First-principles data

Task: estimate the r²SCAN on r²SCAN+rVV10 geometries result for the reaction Si-N + H2 → Si-H + H-N of one molecule with one Si-N bond in non-crystalline SiCN hydrogenated to 39 at.% H (cell formula Si36N22C28H54) (one typical 1.77 Å Si–N bond, bonded neighbours: 1 N and 3 C for the target Si, 3 Si for the outgoing N, whose back-bonds lie at 113° and 119° to the bond) (remark: barely checked against measurements; the glass is a bond-switching model; probably about 0.2 eV too low, to judge by coupled cluster on molecules; the highest of 2 saddles).
Answer: transition-state energy (relative to the free gas and the empty glass) 2.74 eV and activation barrier (from the molecule's lowest state beside the bond) 2.75 eV

Task: estimate the LAK ΔSCF on r²SCAN geometries result for an O atom (of a hydroxyl; neighbours In at 2.24 Å (which has 5 O), In at 2.35 Å (6 O), In at 2.48 Å (4 O); H at 0.968 Å; 0.97 Å from the defect) at interstitial H (charge -1; as a hydroxyl; nearest metals In at 2.7 Å, In at 2.8 Å, In at 2.9 Å, Ga at 2.9 Å and Ga at 2.9 Å) in amorphous phase of In-Ga-Zn-O with 2:1:1 cation stoichiometry (remark: a learned potential made the glass; metals trap two of the electrons, and in HSE06 such forms are almost never as stable as charge +1; includes a lasting rearrangement of the glass; without the cell's charged background, about 0.2 eV higher per unit of positive charge).
Answer: core-level O 1s binding-energy shift (relative to its element's mean in the defect-free film) 1.71 eV

Q: What does DFT (PBEsol) give for a (100) superlattice of rutile TiO2 and SnO2 (3 and 1 cation planes in turn, stress-free, space group P2) (remark: not checked against measurements)?
A: The lowest zone-center optical phonon (48-atom cell, no LO-TO splitting) is 68 cm-1 and the highest zone-center optical phonon (48-atom cell, no LO-TO splitting) is 791 cm-1.

Task: estimate the CCSD(T)//ωB97X-D3(BJ) result for the gas-phase ion-pair formation e⁻ + SnMe2(SiH3) → SnMe(SiH3)⁺ (rearranged) + CH3⁻ + e⁻ (remark: not checked against measurements).
Answer: thermochemical threshold energy at 0 K 8.88 eV

Q: What does HSE06 on r²SCAN geometries give for an O atom (bonded to 4 Zn at 1.92 to 2.15 Å) in amorphous In-Zn oxide (In:Zn = 1:3) (defect-free, quenched sample 3) (remark: such values missed their lab check; a learned potential made the glass)?
A: The quadrupole coupling C_Q of ¹⁷O is 3.40 MHz.

Q: What does rev-vdW-DF2 on r²SCAN+rVV10 geometries give for GaS monolayer, free-standing, with one top-side S point vacancy and one Sb atom (remark: the same calculation in r2SCAN+rVV10 missed its lab check; may not be converged)?
A: The binding energy (at its deepest site, against the free atom, positive if bound) is 2.67 eV, the energy relative to the free atom (at the transition state for passing through) is 0.92 eV, the energy relative to an adatom on the pristine sheet (at its deepest site) is -2.45 eV and the energy relative to an adatom on the pristine sheet (at the transition state for passing through) is 1.14 eV.

Q: What does HSE06 ΔSCF on r²SCAN+rVV10 geometries give for a surface O atom (bonded to Si, and to Ta of the adsorbate; 0.4 Å below the adsorbate-free surface's top heavy atom) beside reacted Ta(NMe2)5 (turned into C10H31N5Ta (with H from the slab, on O)) on am-SiO2 with a surface OH concentration of 4.1 per nm² (surface coverage 0.69 nm⁻²) (remark: its lab check passed, but had no case like this; one small patch, and a learned potential made the glass; the surface is metastable, as it has a lower form; other products may be lower)?
A: The core-level O 1s binding energy (from the vacuum level of the adsorbate-free surface, calibrated to one measured line) is 536.09 eV and the core-level O 1s binding-energy shift (relative to the substrate's own line) is -2.08 eV.

Q: What does transition-state theory on rev-vdW-DF2//r²SCAN+rVV10 give for the reaction [C7H18NSi]* + Hf(NMe2)4 → NMe2* + [C7H18NSi]Hf(NMe2)3* (Hf(NMe2)4 = tetrakis(dimethylamido)hafnium) at a full inhibitor layer of (diethylamino)trimethylsilane (bound by SiMe3(NEt2) → SiC7H18N* + ½ H2; 2.0 per nm²) on W(110) (clean surface) (surface cell area 1.48 nm², p = 10 Pa) (remark: not checked against measurements; an unconfirmed saddle; its electronic state is in doubt; the product can fall back, so it assumes a further step that takes 1 s; with estimated vibrations)?
A: The log10 of the net rate per site in s⁻¹, ignoring competing reactions (150 °C) is -27.6, the log10 of the net rate per site in s⁻¹, ignoring competing reactions (250 °C) is -23.7 and the log10 of the net rate per site in s⁻¹, ignoring competing reactions (350 °C) is -21.9.